With DFT (r2SCAN), we obtain for NiAsS [Pmn21] a ρ(300 K) of 25.4 μΩ-cm. With hybrid DFT (HSE06), we obtain for SrNiF6 [R-3m] (at 16 GPa) (remark: without LO-TO splitting) a highest phonon wavenumber at q = 0 (without LO–TO splitting) of 714 cm^-1. With r2SCAN+rVV10, we obtain for Co4Ga3Ge [P4/mmm, No. 123] a DOS within ~0.2 eV of E_F of 0.385 states/eV per atom, a spin polarization near the Fermi level of 29.39 % and a highest spin moment of any atom of 0.769 μB. With DFT (r2SCAN), we obtain for Cd2Zn4S2TeSe3 [C2, No. 5] (constrained to the Mg2Zn4S2TeSe3 lattice) (remark: without LO-TO splitting) a highest phonon wavenumber at q = 0 (without LO–TO splitting) of 303 cm^-1. Calculations on W2N [P63/mmc, No. 194] with TM yield a calculated electronic band gap of 0.00 eV. With hybrid DFT (HSE06), we obtain for Zr3Sn [Pm-3m] (remark: without LO-TO splitting) a highest phonon wavenumber at q = 0 (without LO–TO splitting) of 175 cm^-1. Calculations on ordered Hf1.5Ti0.5Rh [P4mm, No. 99] (biaxially strained by -2.25% in the (001) plane) with DFT-PBEsol yield a lowest zone-center optical phonon frequency (negative if imaginary) of 69.19 cm^-1. Calculations on TiRh2 [Cmmm] with DFT-PBEsol yield an electron-phonon mass enhancement parameter λ of 0.379 and an electron mean free path at 300 K of 6.003 nm.